Task: estimate the rVV10 result for NbMo2Se2Te4 [P3m1] (-3% biaxial strain in the (0001) plane).
Answer: density of states within about 0.2 eV of the Fermi energy 0.558 states/eV per atom, total energy per atom referenced to zero strain 20.98 meV/atom and mean in-plane stress (negative in compression) -4.670 GPa

Task: estimate the SCAN result for VMoC [P31m].
Answer: density of states within about 0.2 eV of the Fermi energy 0.557 states/eV per atom

Task: estimate the rev-vdW-DF2 result for ordered LaP0.25As0.25Sb0.5 [P2/m, No. 10] (+0.5% uniaxial strain along [001]).
Answer: density of states within about 0.2 eV of the Fermi energy 0.140 states/eV per atom

Task: estimate the HSE06 result for AgScO2 [R-3m, No. 166].
Answer: density of states within about 0.2 eV of the Fermi energy 0.408 states/eV per atom and mean carrier speed at the Fermi energy 2.824 10⁵ m/s

Q: What does PBEsol give for TaV2SiC4 [P3m1] (at 4.5 GPa)?
A: The density of states within about 0.2 eV of the Fermi energy is 0.482 states/eV per atom.

Q: What does revTPSS give for MgYScPt2 [I-4m2, No. 119] (+1.5% biaxial strain in the (001) plane)?
A: The density of states within about 0.2 eV of the Fermi energy is 0.731 states/eV per atom.

Task: estimate the rev-vdW-DF2 result for TaSe2 [R-3m] (-2.25% uniaxial strain along [11-20]).
Answer: density of states within about 0.2 eV of the Fermi energy 0.545 states/eV per atom and mean carrier speed at the Fermi energy 5.017 10⁵ m/s

Task: estimate the LDA result for Nb5MoSn2 [P-4m2, No. 115].
Answer: density of states within about 0.2 eV of the Fermi energy 1.163 states/eV per atom